With HISS, we obtain for the (10$\bar{1}$0) ScPdP surface (P$\bar{6}$2m) (17.0 Å film) a theoretical energy band gap of 0.00 eV.
Calculations on Ta$_{10}$CuPd (P$\bar{1}$) with HSE yield a theoretical energy band gap of 0.00 eV.
Calculations on CaFeNiSi$_2$ (I$\bar{4}$m2) with PBEsol+SOC yield a theoretical energy band gap of 0.00 eV.
Calculations on CuTiGe (P6$_3$mc) with WC yield a theoretical energy band gap of 0.00 eV.
Calculations on Fe$_5$Co$_3$ (Im$\bar{3}$m) with GGA-PBEsol yield a theoretical energy band gap of 0.00 eV.
With rVV10, we obtain for In$_7$GaSe$_5$S$_3$ (Pm) (remark: doubtful: the gap is so narrow that the bands may be crossed or inverted) a theoretical energy band gap of 0.10 eV.
Calculations on RbGeH$_3$ (germylrubidium) (P2$_1$/m) with DD-RSH-CAM yield a theoretical energy band gap of 4.34 eV.
Calculations on the (11$\bar{2}$0) Ti$_4$CP$_2$N surface (P$\bar{3}$m1) (4.7 Å film) with HSEsol yield a theoretical energy band gap of 0.00 eV.